Calculated properties

formula, space group, system, method, remark, result
IrPd, P4/mmm, 1/1 superlattice, DFT-PBE, -, mean density of states in a window of roughly ±0.4 eV centred on EF 1.287 states/eV per atom
cubic lanthanum aluminium oxide, Pm-3m, -, DFT-PBEsol, doubtful, hole effective mass mh* harmonically averaged over directions 0.882 m0
MoTaSe2S2, P3m1, 4/4 superlattice, DFT (LDA), doubtful, mean density of states in a window of roughly ±0.4 eV centred on EF 0.369 states/eV per atom
HfSSe, P3m1, -, PBE+D3(BJ), -, ΔHf -1.52 eV/atom